Simulation summary

When a vacuum-separated HfO<sub>2</sub> (001) slab containing 6 cation planes and constructed from the tetragonal structure (space group P42/nmc) (indices for (a, b, c) = (3.6, 3.6, 5.2) Å, 2 H<sub>2</sub>O(ads) per 25 Å² on each side) is calculated with PBEsol on r2SCAN+rVV10 geometries (remark: not checked against measurements; the film left that phase as it relaxed, and what it became depends on the search; sensitive to the arrangement of H), the magnitude of the difference between its faces' vacuum levels is 0.00 eV.
We ran r2SCAN on r2SCAN+rVV10 geometries on a substrate-free (100) film of beta-Ga<sub>2</sub>O<sub>3</sub> (C2/m) made up of 6 cationic layers (indexed with a = 12.2 Å, b = 3.0 Å, c = 5.8 Å, (2×1) slab, each surface with 5 adsorbed H<sub>2</sub>O per 35 Å²) (remark: not checked against measurements; some molecules are loosely bound and turn easily; sensitive to the arrangement of H) and found that its magnitude of the difference between its faces' vacuum levels is 0.06 eV.
We ran LDA on r2SCAN+rVV10 geometries on a freestanding (001)-oriented antipolar Pbca Hf<sub>0.5</sub>Zr<sub>0.5</sub>O<sub>2</sub> thin film with a thickness of 6 cation layers (2 HF adsorbed on each side of the slab per 53 Å² cell, Hf and Zr on alternating planes, indexed to a 10.0 × 5.2 × 5.1 Å bulk cell) (remark: not checked against measurements; sensitive to the arrangement of H) and found that its magnitude of the difference between its faces' vacuum levels is 0.00 eV.
When a free-standing (101) film of 6 cation layers cut from rutile (P42/mnm) GeO2 (2×1 cell, with 6 H2O taken up on each face per 46 Å² cell) is calculated with PBEsol on r2SCAN+rVV10 geometries (remark: not checked against measurements; some molecules are loosely bound and turn easily; sensitive to the arrangement of H), the magnitude of the difference between its faces' vacuum levels is 0.00 eV.
We ran r2SCAN+rVV10 on a freestanding (211)-oriented antipolar Pbca ZrO<sub>2</sub> thin film with a thickness of 5 cation layers (hkl in the 10.1 × 5.3 × 5.1 Å cell setting, NH-for-O substitution at 4 per 91 Å² on each face) (remark: not checked against measurements; sensitive to the arrangement of H) and found that its magnitude of the difference between its faces' vacuum levels is 0.00 eV and its change in ionisation energy from the bare film (from the bulk band edge, mean of both faces) is -0.87 eV.
We ran PBEsol on r2SCAN+rVV10 geometries on an isolated Al<sub>2</sub>O<sub>3</sub>(-201) slab of 6 cation layers built from the θ phase (C2/m) (indexed with a = 11.8 Å, b = 2.9 Å, c = 5.6 Å, (2×1) slab, each surface with 2 adsorbed H<sub>2</sub>O per 41 Å²) (remark: not checked against measurements; sensitive to the arrangement of H) and found that its magnitude of the difference between its faces' vacuum levels is 0.01 eV.